Computed values

## orthorhombic niobium diphosphide (NbP2) (Cmc21)
DFT (r2SCAN) results
shear modulus: 84 GPa
elastic modulus (E): 212 GPa

## monoclinic BaO6Sr5 (C2/m)
DFT (r2SCAN) results
maximum directional lattice thermal conductivity at 300 K from the Boltzmann transport equation with r2SCAN: 5.00 W m⁻¹ K⁻¹

## tetragonal Al3Bi4In (I-42m)
r2SCAN, with independent particles results
extinction coefficient k of the film at 365 nm: 2.80
refractive index n of the film at 365 nm: 4.04

## rhombohedral BrCaPrSi (R3m)
r2SCAN+rVV10 results
compression modulus: 37 GPa